DFT results

Q: What does r2SCAN+rVV10 give for a neutral Hf vacancy (site 3 of 4) in Hf3TiN4 (C2/m) (48-atom cell)?
A: The density of states within about 0.4 eV of the Fermi energy is 0.308 states/eV per atom.

Task: estimate the MACE-MPA-0 (machine-learned potential) result for Ca4AsP7 (Cm, no. 8).
Answer: shear modulus (VRH average) 27.05 GPa, E_Hill 68.00 GPa, highest Γ-point phonon frequency of the simulation cell 304.9 cm-1, Hill-averaged Poisson ratio 0.257, longitudinal wave speed cL in a polycrystal 5.252 km s⁻¹ and speed of sound (shear waves, polycrystal) 3.005 km s⁻¹

Q: What does HSE06 give for a (11-20)-oriented film of Zn2Au4YMg (approx. thickness 9 Å, Ag instead of the outermost Au)?
A: The density of states within about 0.2 eV of the Fermi energy is 0.404 states/eV per atom.

Q: What does HSE06 give for the (110) surface plane of CuHfSc2 (P4/mmm, no. 123) (6.7 Å thick film)?
A: The work function Φ is 3.2 eV.

Task: estimate the r2SCAN result for PdMoW2 (P4/nmm, no. 129).
Answer: V/N 16 Å³/atom

Q: What does r2SCAN+D4 give for a neutral Ag vacancy (site 2 of 2) in AgPS4 (P-1) (36-atom cell, from the pure elements)?
A: The ΔEf is 1.6 eV.

Q: What does r2SCAN give for Ta substituting for Nb (site 2 of 2) in W2Nb2S5Te3 (P3m1, no. 156) (on 1 of 6 sublattice sites)?
A: The density of states within about 0.4 eV of the Fermi energy is 0.448 states/eV per atom.

Task: estimate the HSE06 result for the (110) surface plane of Zn5Sc4Ca (P4/mmm, no. 123) (9.5 Å thick film).
Answer: density of states within about 0.2 eV of the Fermi energy 0.707 states/eV per atom

Task: estimate the r2SCAN result for a neutral Mn vacancy in Mg2MnRh3 (P4/mmm) (24-atom cell, from the pure elements).
Answer: ΔEf 2.9 eV

Task: estimate the vdW-DF-C09 result for the (100) surface plane of RhCr (Cmmm, no. 65) (5.7 Å thick film).
Answer: work function Φ 4.6 eV

Task: estimate the r2SCAN result for P substituting for Te (3-fold site) in ZrInAgTe3 (P-1, no. 2) (on 1 of 18 sublattice sites) (remark: doubtful).
Answer: substitution energy 0.7 eV

Q: What does r2SCAN+SOC give for the (001) surface of CsC2N5 (C2/c) (6.0 Å film)?
A: The calculated smallest valence-to-conduction band gap at the same k-point is 4.990 eV.